| compound | symmetry | method | remark | result |
|---|---|---|---|---|
| cubic BeSe(111)A covered by trigonal SrMg$_{2}$N$_{2}$(0001), lattice match 2 | - | r²SCAN+rVV10 with HSE06 band edges | - | valence offset (film less substrate) -0.311 eV; conduction offset (film less substrate) -0.702 eV |
| P63/mmc InSe(0001) on P-3m1 La2O3(0001), fit 3 | - | r²SCAN+rVV10 | - | work of separation 0.297 J/m²; shortest distance across 3.14 Å; interface dipole 0.0360 eV |
| Fm-3m BaTe(100) on Ibam Ba2ZnBi2(010) | - | r²SCAN+rVV10 | - | work of separation 0.750 J/m²; shortest distance across 3.47 Å; interface dipole 0.191 eV |
| cubic InAs(111)A covered by hexagonal WSe$_{2}$(0001) | - | r²SCAN+rVV10 with HSE06 band edges | - | valence offset (film less substrate) -0.719 eV; conduction offset (film less substrate) 0.405 eV |
| tetragonal ZnF$_{2}$(100) covered by tetragonal NiF$_{2}$(100) | - | r²SCAN+rVV10 with HSE06 band edges | - | valence offset (film less substrate) 1.28 eV; conduction offset (film less substrate) 1.11 eV |
| MoSSe/MoS$_{2}$ van der Waals heterostructure | - | r²SCAN+rVV10 with HSE06 band edges | - | electron barrier from the lower sheet into the upper 0.481 eV |
| I4/mmm In(110) on P41212 TeO2(101) | - | r²SCAN+rVV10 | this method failed a lab check: work of separation | work of separation 0.539 J/m² |
| GaAs/Cd0.1875Mg0.8125S on Ge(110) | - | HSE06 with spin–orbit coupling | - | hole barrier from the first layer into the second 2.23 eV; calculated first layer's gap 1.31 eV; calculated second layer's gap 3.82 eV |
| 1T-TaS$_{2}$/1L-GeSe contact | - | r²SCAN+rVV10 | - | unrelaxed work of separation 0.361 J/m²; spacing 3.14 Å; work function of the contact 5.19 eV |
| face-centered cubic Pt(111) on a monoclinic Ba$_{2}$TiO$_{4}$(001) substrate | - | r²SCAN+rVV10 with HSE06 band edges | this method failed a lab check: a barrier's change between two metals on one substrate | electron barrier 3.92 eV; hole barrier 1.85 eV |
| face-centered cubic Au(100) on an orthorhombic BaZnOS(010) substrate | - | r²SCAN+rVV10 with HSE06 band edges | this method failed a lab check: a barrier's change between two metals on one substrate | electron barrier 1.30 eV; hole barrier 2.08 eV |
| P63/mmc Ta3AlC2(0001) on Pmc21 AlGaN2(010) [wurtzite (10-10)] | - | r²SCAN+rVV10 | - | shortest distance across 2.12 Å; interface dipole 0.629 eV |
| cubic Ca$_{6}$Sn$_{2}$O | Fm$\bar{3}$m, No. 225 | r²SCAN | - | net magnetic moment 0.0 μB/atom |
| trigonal Sc$_{2}$C(01$\bar{1}$1)/monoclinic SrSiO$_{3}$(10$\bar{1}$) junction | - | r²SCAN+rVV10 | this method failed a lab check: work of separation | work of separation 0.997 J/m² |
| P-Ti$_{3}$AlC(100)/orthorhombic Cu$_{3}$Sn(001) junction | - | r²SCAN+rVV10 | - | work of separation 2.62 J/m²; shortest distance across 2.42 Å; contact potential -0.904 eV |
| CoV/a-Al$_{2}$O$_{3}$ | - | r²SCAN | a learned potential made the glass | work function of the parted electrode 4.00 eV; unrelaxed work of separation 2.20 J/m² |
| MgCu2-type YNi$_{2}$(110)/cubic Ge(110) junction | - | r²SCAN+rVV10 | this method failed a lab check: work of separation | work of separation 3.21 J/m² |
| tetragonal HgCdTe$_{2}$(001) [zincblende (100)]/orthorhombic SrZnO$_{2}$(101) junction | - | r²SCAN+rVV10 | - | work of separation 0.621 J/m²; shortest distance across 2.45 Å; interface dipole 1.02 eV |
| Im-3m V(110) on Fd-3m ZnAl2O4(110) | - | r²SCAN+rVV10 | - | shortest distance across 2.02 Å; interface dipole 1.17 eV |
| hexagonal Zr(10$\bar{1}$0)/rhombohedral AlF$_{3}$(01$\bar{1}$2) junction | - | r²SCAN+rVV10 | this method failed a lab check: work of separation | work of separation 0.901 J/m² |
| orthorhombic PtSi(100)/cubic BaSnO$_{3}$(100) junction | - | r²SCAN+rVV10 | this method failed a lab check: work of separation | work of separation 2.63 J/m² |
| hexagonal MoTe$_{2}$(0001)/orthorhombic InBr(111) junction | - | r²SCAN+rVV10 | - | work of separation 0.318 J/m²; shortest distance across 3.44 Å; interface dipole -0.0557 eV |
| cubic YSb(100)/cubic KCl(100) junction | - | r²SCAN+rVV10 | this method failed a lab check: work of separation | work of separation 0.604 J/m² |
| Cu(111)/Sr-terminated orthorhombic perovskite-type SrHfO$_{3}$(010) interface | - | r²SCAN+rVV10 | this method failed a lab check: a work of adhesion's change between two substrates | work of separation 1.13 J/m²; work of adhesion (at most twice the metal's surface energy) 1.13 J/m²; contact angle 113 degrees |